formula; case; theory; remark; result
COOH adsorbate on the Si-terminated (021) surface of ZrSi2 (axis setting c < a < b); -; r2SCAN+rVV10//rev-vdW-DF2; the same calculation in rev-vdW-DF2 missed its lab check; formation energy referenced to gas-phase H2O, CH4 and H2 1.06 eV
CHCCHCC adsorbate on NiAl(100), Al-terminated; -; r2SCAN+rVV10//rev-vdW-DF2; the same calculation in rev-vdW-DF2 missed its lab check; energy of formation from CH4(g) and H2(g) 6.77 eV
fluorine interstitial (F_i) in a-In-Ga-Zn-O with In:Ga:Zn = 5:1:6; at a site where it rests at charge -1 as a fluoride ion, with F bonded to Zn at 2.02 Å, In at 2.05 Å, Fermi level at the conduction band minimum, against ½F2; HISS; "a learned potential made the glass; not checked against measurements; one site in one model"; ΔE_f (charge -1) -3.62 eV
C2H5 adsorbed on CH2CHCH2-precovered Rh(111) with 3.0 CH2CHCH2 per nm²; 1.01 nm² cell; r2SCAN+rVV10//rev-vdW-DF2; "the same calculation in rev-vdW-DF2 missed its lab check on clean surfaces; the slab's lower magnetic state isn't used"; "energy of formation from CH4(g) and H2(g) 1.05 eV; change in adsorption energy relative to the clean surface (positive = weaker binding) 0.11 eV"
atomic Al adsorbed on Al/Co-terminated CoAl(110) precovered with 6.6 O per nm²; 0.91 nm² cell; optB88-vdW//rev-vdW-DF2; the same calculation in rev-vdW-DF2 missed its lab check on clean surfaces; "formation energy referenced to solid Al -0.98 eV; change in adsorption energy relative to the clean surface (positive = weaker binding) -0.38 eV"
CH2CH adsorbed on Ir(100); -; r2SCAN+rVV10//rev-vdW-DF2; "the same calculation in rev-vdW-DF2 missed its lab check; some starts fell apart, so it may be short-lived"; energy of formation from CH4(g) and H2(g) 0.92 eV
CHC adsorbed on Ru/Si-terminated CsCl-type RuSi(110) precovered with 9.3 SiCl per nm²; 0.97 nm² cell; RPBE//rev-vdW-DF2; "the same calculation in rev-vdW-DF2 missed its lab check on clean surfaces; the surface itself rearranges; the layer rearranges into a lower form than its reference"; "energy of formation from CH4(g) and H2(g) 5.92 eV; change in adsorption energy relative to the clean surface (positive = weaker binding) 1.94 eV"
Al(N(CH3)2)F/Ni2Al3(10-11) (Al termination); -; optB88-vdW//rev-vdW-DF2; the same calculation in rev-vdW-DF2 missed its lab check; E_form (ref. Al(s), CH4(g), NH3(g), HF(g), H2(g)) -1.71 eV
chlorine interstitial (Cl_i) in a-In-Ga-Zn-O with In:Ga:Zn = 3:1:1; at a site where it rests at charge -1 as a chloride ion, with Cl bonded to In at 2.52 Å, In at 2.56 Å, In at 2.71 Å, Fermi level at the conduction band minimum, against ½Cl2; HSE; "a learned potential made the glass; not checked against measurements; one site in one model; includes a lasting rearrangement of the glass"; ΔE_f (charge -1) -0.67 eV
SiH2I on Co/Si-terminated CoSi(100) with 4.3 preadsorbed PF3 per nm²; 1.17 nm² cell; r2SCAN+rVV10//rev-vdW-DF2; "the same calculation in rev-vdW-DF2 missed its lab check on clean surfaces; the slab's lower magnetic state isn't used"; "formation energy referenced to gas-phase SiH4, HI and H2 -1.72 eV; change in adsorption energy relative to the clean surface (positive = weaker binding) 1.31 eV"
Cp adsorbed on Si-terminated NiSi2(111) precovered with 7.8 O per nm²; 1.15 nm² cell; RPBE//rev-vdW-DF2; "the same calculation in rev-vdW-DF2 missed its lab check on clean surfaces; the layer has a lower arrangement that the search missed; the search may have missed a lower arrangement of the layer; may include a further rebuilding of the surface"; "energy of formation from CH4(g) and H2(g) 6.89 eV; change in adsorption energy relative to the clean surface (positive = weaker binding) 0.37 eV"
SiHI2 on Si-terminated tetragonal WSi2(112) at an initial Si adatom coverage of 14.5 × 10¹⁴ cm⁻²; 1.24 nm² cell; rev-vdW-DF2; "this method missed its lab check on clean surfaces; an adsorbed state may be short-lived; the search may have missed a lower arrangement of the layer"; "formation energy referenced to gas-phase HI, SiH4 and H2 -2.72 eV; change in adsorption energy relative to the clean surface (positive = weaker binding) -0.02 eV"
near-interfacial V_Ge center in a HfO2-on-Ge(001) stack; 4.7 Å into the Ge from interface 1, the upper (001) face of Ge against HfO2, at a site bonded to 4 Ge, Fermi level at the VBM of Ge, against Ge; r²SCAN; "one site in one model; not converged with the cell's size; not checked against measurements"; "ΔE_f, charge state -1 2.64 eV; ΔE_f, charge state -2 2.66 eV; ΔE_f, charge state -4 4.08 eV"
oxygen interstitial defect in a-In-Zn-O, In/Zn = 1/3; at a site where it rests at charge 0 as a peroxide ion, with O bonded to Zn at 1.98 Å, Zn at 2.00 Å, and O bonded to Zn at 1.99 Å, In at 2.14 Å, Fermi level at the conduction band minimum, against ½O2; HISS; "a learned potential made the glass; not checked against measurements, and a related check on crystals missed; one site in one model; includes a lasting rearrangement of the glass"; ΔE_f (charge -2) -1.17 eV
C_i near the Al2O3/4H-SiC(0001) interface; 2.8 Å into the amorphous Al2O3 from interface 1, the Si face, (0001), of 4H-SiC against Al2O3, bonded to 1 Al + 2 O at charge +2, bonded to 2 Al + 1 H + 1 O at charge -2, Fermi level at the VBM of 4H-SiC, against graphite; HSE; "one site in one model; its depth differs with its charge; not checked against measurements"; ΔE_f, charge state +2 1.92 eV
H interstitial near the amorphous La2O3/amorphous SiO2 interface; 2.8 Å into the amorphous La2O3 from interface 1, bonded to 1 La + 1 O at charge +1, bonded to 4 La at charge -1, Fermi level at the VBM of amorphous La2O3, against H2 molecules; HSE; "one site in one model; the H stays a proton, with its electrons on the stack's own atoms; not checked against measurements"; ΔE_f, charge state 0 0.97 eV